Formula, Symmetry, Case, expt., Method, Remark, m_e* [mₑ]
ordered LiMg0.5Cd0.5N, "R3m, no. 160", on the lattice of Li2MgZnN2, -, HSE, -, 0.25
ordered Cd0.5Zn0.5Te, "P-4m2, no. 115", +3% uniaxial strain along [110], -, r²SCAN, -, 0.10
tin magnesium oxide Sn2MgO3, "Pmn21, no. 31", "+2% biaxial strain in the (001) plane, other dimensions held", -, GGA-PBEsol, doubtful, 0.42
Ca3AsClBr2, "P4/mmm, no. 123", -, -, SCAN, -, 0.41
cesium sodium iridium oxide Cs2NaIrO6, "Fm-3m, no. 225", -, -, TASK, -, 1.30
tin(IV) fluoride (SnF4), "C2/c, no. 15", -, -, r²SCAN+D3(BJ), -, 0.44
C6H8O4, "P-1, no. 2", -, -, r²SCAN+D3(BJ), doubtful, 3.73
PdSiS, Pca21, -, -, GGA-PBEsol, -, 0.19
MgAl2Se2Te2, "C2, no. 5", -, -, HSE03, -, 0.28
C3H7PO2, "P-1, no. 2", at 1 GPa, -, HSE06+D3, doubtful, 5.97
ScSeCl7, "P1, no. 1", -, -, r²SCAN+D3(BJ), doubtful, 3.71
Ca2SiS4, P21/m, on the lattice of Sr2SiS4, -, r²SCAN, -, 0.91
hcp argon, -, -, "Ar (solid, Fm-3m): electron mass 0.45 m_e (from Wannier series of methyl iodide impurity, impurity absorption spectra)", LDA, -, 0.50
rubidium vanadium nitride RbVN2, "Fd-3m, no. 227", -, -, r²SCAN, -, 0.25
NiB2SiO6, "R-3, no. 148", -, -, GAM, doubtful, 4.28
zirconium molybdate (ZrMo2O8), "P-3m1, no. 164", -1% uniaxial strain along [11-20], -, r²SCAN+rVV10, doubtful, 0.88